Computed values

compound & system & theory & lower bound on the transition state's imaginary frequency [cm-1] \\
\hline
SiO$_{2}$(101) (α-cristobalite, 4.9 F/nm²) & etch step (*O)3SiF + HF(g) + HF(g) → (*O)2SiF2 + *OH + HF(g) (HF breaking the Si-O back bond, with a second HF as the proton's relay), 1.63 nm² slab model & r2SCAN+rVV10 & 605 \\